| formula | space group | functional | result |
|---|---|---|---|
| La2Al3Ge | P-6m2 | SevenNet-0 (machine-learned potential) | average volume per atom 24.6 Å³/atom |
| HgAl2Se2 | R-3m, no. 166 | r2SCAN | calculated direct band gap 1.873 eV |
| ordered NaIn0.5Ga0.5Te2 | I-42m, no. 121 | PBEsol | average volume per atom 35.5 Å³/atom |
| Mo3S5Te | Cm | HSE06+D3(BJ) | average volume per atom 17.7 Å³/atom |